Calculated properties

formula & space group & case & theory & remark & result \\
\hline
NaCaIr2O6 & Pmmn & (001) surface & r²SCAN & on (001), nearest to O & barrier to splitting gaseous H2 in r2SCAN 0.57 eV; barrier to splitting adsorbed H2 in r2SCAN 0.70 eV; transition-state energy for splitting H2 in r2SCAN 0.57 eV \\
Ta3SbSe6 & P6322 & - & r²SCAN+rVV10 & - & bulk modulus 70 GPa \\
Mg2C3 & C2/m & H_i center & the study of a defect (r²SCAN, against HSE06's band edges, with one trapped carrier's self-interaction removed) & - & defect's formation energy in mid-gap, under the growth that favours it 1.69 eV \\
CuHgAlSe3 & C222_1 & - & r²SCAN+rVV10 & - & theoretical band gap 0.5 eV \\